Calculated properties

1. ditantalum nitride in No. 162, vacancy-mediated Ti diffusion, on Ta's site, paired with a vacancy of Ta: RPBE on r2SCAN geometries (remark: not checked against measurements) solute-vacancy binding energy (positive if they attract) -0.01 eV
2. reaction Pt(CH3)3(Cp)* → Pt(CH3)3* + (Cp)* on Si-terminated PtSi(011) (axes b < a < c): harmonic transition-state theory on RPBE//rev-vdW-DF2 (remark: the path may rise further; only an estimate, as no saddle converged) log10 of the backward rate constant in s⁻¹ (300 °C, per site at unit coverages) -5.8, log10 of the reaction probability per collision from the gas (300 °C) -11.9
3. second transition state in the aqueous cleavage of the Si-Si bond of Si(SiH3)2(OH)-SiH3 (a cluster model of silicon) by F⁻, 4 further explicit waters, etchant at 1 mol/L, associative path; at this point: Si-Si breaks and H transfer: B3LYP-D4/C-PCM Si-Si distance (bond to the leaving group) 3.758 Å, magnitude of the imaginary frequency 36 cm-1
4. gaseous TeHMe, name: hydrido(methyl)tellurium: ωB97M-V//ωB97X-D3(BJ) Te 5p share of the orbital emptied by vertical ionization 97 %, root-mean-square radius of the orbital emptied by vertical ionization 1.6 Å
5. H loss from AlHCl2⁺ to give AlCl2⁺ in the gas phase: ωB97M-V//ωB97X-D3(BJ) (remark: not checked against measurements) dissociation energy at 0 K 0.22 eV
6. unsupported 6-cation-layer ZrO2 (010) slab cleaved from the antipolar Pbca phase, indexed on a 10.1 × 5.3 × 5.1 Å cell, with 2 × (O replaced by 2 F) on each face per 51 Å² cell: r2SCAN+rVV10 (remark: not checked against measurements) mean cation Bader charge in cation layer 1 (counted from the surface, mean of both faces) 2.70 e, mean cation Bader charge in cation layer 2 (counted from the surface, mean of both faces) 2.68 e, mean cation Bader charge in cation layer 3 (counted from the surface, mean of both faces) 2.68 e
7. hydrogen interstitial (H_i) in a-In-Sn-Zn-O with In:Sn:Zn = 3:1:2, 145-atom sample no. 1: HSE06 (relaxed in HSE06) + transition-state theory with r2SCAN prefactors (remark: a learned potential made the glass; the activation energy is too high, to judge by measurements) log10 of the defect's diffusivity in cm²/s (charge +1, at 100 °C) -17.9, log10 of the defect's diffusivity in cm²/s (charge +1, at 200 °C) -14.7, log10 of the defect's diffusivity in cm²/s (charge +1, at 300 °C) -12.5, log10 of the defect's diffusivity in cm²/s (charge +1, at 400 °C) -10.9
8. monolayer MoSSe (Se-Mo-S from bottom to top) on monolayer WSe2 with AbA BcB stacking, sites lettered from the bottom, anions in capitals, strained to a common lattice: r2SCAN+rVV10 (remark: not checked against measurements) computed band gap 1.3 eV
9. a-WO3 surface (4.1 OH nm⁻²) representing the native oxide of tungsten, reaction HfCpCl3 → Hf(C5H5)Cl2* + Cl* (HfCpCl3 = trichloro(cyclopentadienyl)hafnium), 1.46 nm² cell: r2SCAN+rVV10 (remark: one patch of a glass that a learned potential made) Hf-O distance at the transition state (a bond that the reaction forms) 1.95 Å, Cl-W distance at the transition state (a bond that the reaction forms) 2.54 Å, Hf-Cl distance at the transition state (a bond that the reaction breaks) 3.37 Å, lower bound on the transition state's imaginary frequency 14 cm-1
10. elementary step SiHCl* → SiH* + Cl* on Si-terminated MoSi2(10-11) (hexagonal phase): rev-vdW-DF2 (remark: the saddle has no imaginary mode on a rigid slab; the surface itself rearranges) Si-Cl distance in the transition state (breaking bond) 2.50 Å, net Bader charge on the adsorbate in the transition state -0.34 e, zero-point correction to the forward barrier -0.02 eV
11. single Pd adatom on monolayer WSe2, unreacted with the surface: r2SCAN+rVV10 (remark: this method missed its lab check) binding energy against the free atom (positive if bound) 2.25 eV
12. amorphous In-Ga-Zn oxide (In:Ga:Zn = 5:1:3), In atom (bonded to 6 O; to 5 O without the defect; 3.87 Å from the defect) at an O vacancy (charge 0; the missing O was bonded to 1 Ga and 2 Zn; nearest metals Ga at 1.6 Å, Zn at 1.7 Å, Zn at 1.8 Å, In at 3.0 Å and Ga at 3.4 Å): LAK on r2SCAN geometries (remark: such values missed their lab check, which had only other elements; a learned potential made the glass) quadrupole coupling C_Q of ¹¹⁵In -172 MHz
13. non-crystalline Ta2O5, reaction Ta-O + NH3 → Ta-NH2 + H-O of one molecule with one Ta-O bond, at one 2.07 Å bond picked as typical, with the attacked Ta bonded to 6 O, and the leaving O to 3 Ta at angles of 106° and 106° to the bond, at the transition state: r2SCAN+rVV10 (remark: a learned potential made the glass; other bonds change too; the attacked bond doesn't fully break; a higher saddle may lie on the way) Bader charge of the attacked Ta 2.92 e, Bader charge of the leaving O -1.30 e, Bader charge of the molecule's N -1.48 e, Bader charge of the transferred H 0.60 e
14. Ag at the Σ5 (210)[001] symmetric tilt grain boundary in fcc Rh, substituting for Rh, 6.19 solute atoms per nm²: r2SCAN + Landauer transport (remark: this method missed its lab check on pure metals' clean boundaries; may not be converged) specific resistance added to the clean boundary's 0.243 fΩ m², specific resistance 0.552 fΩ m², mean electron reflection probability 56.6 %, Landauer conductance per area 1.025 ×10¹⁵ S/m²
15. C on O's site in a stack of monoclinic HfO2(001) between Ti3AlC(001) electrodes, 1.5 Å from the electrode's outer plane at interface 1, at a site bonded to 2 Hf + 1 Ti, 7.5×10¹³ per cm²: LAK (remark: one site in one model; the defect moves or rebonds away from this site; only its sign was checked against measurements) shift of the electron barrier (positive if the effective work function rises) 0.19 eV
16. amorphous InGaZnO4 quenched at 270 K/ps, In atom (bonded to 4 O and 1 H; to 5 O without the defect; 2.06 Å from the defect) at an O vacancy holding one H (charge +1; as H on metal; the missing O was bonded to 2 In and 2 Zn; nearest metals In at 1.9 Å, In at 2.4 Å, Zn at 2.8 Å, Zn at 2.8 Å and Zn at 3.0 Å): r²SCAN (remark: such values missed their lab check, which had only other elements; a learned potential made the glass) quadrupole coupling C_Q of ¹¹⁵In 222 MHz, field-gradient asymmetry η 0.84